Calculated properties

When AlAsGa2N4 in Pm is calculated with PET-OMAD-S+D3(BJ) (machine-learned potential), the Voigt–Reuss–Hill shear modulus is 70.61 GPa and the Hill Young's modulus EH is 182.8 GPa. When LiNa2Ni3O6 in P-1 (-3% biaxial strain in the (010) plane) is calculated with PBEsol, the density of electronic states g(E) within roughly 0.4 eV on either side of the Fermi level is 0.381 states/eV per atom, the spin polarization around the Fermi energy is 80.54 %, the largest on-site spin moment is 0.764 μB, the E_strained − E_unstrained is 12.11 meV/atom and the mean in-plane stress σ∥ (positive = tensile) is -7.153 GPa. We ran PBEsol on hcp Sn in P63/mmc and found that its density of electronic states g(E) within roughly 0.2 eV on either side of the Fermi level is 0.501 states/eV per atom, its mean magnitude of the group velocity on the Fermi surface is 13.02 10⁵ m/s and its E − E(I4/mmm) is -1.99 meV/atom. We ran PBE0@PBE on AgAlSSe in Cc and found that its calculated band-gap energy is 3.38 eV.